Simulation summary

Compound; System; Method; Remark; C_Q(⁶⁷Zn) [MHz]
amorphous Ga-Zn oxide (Ga:Zn = 1:1); Zn atom (bonded to 4 O at 1.95 to 2.03 Å), defect-free, quenched sample 4; HSE06 on r2SCAN geometries; "such values missed their lab check; a learned potential made the glass"; 12.7